| Formula | Symmetry | Method | Average volume per atom [Å3/atom] |
|---|---|---|---|
| ordered Al0.75Ga0.25N | Pm | revPBE | 11.2 |
| Pb2Si2GeC3 | Fmm2 | GGA-PBEsol | 16.5 |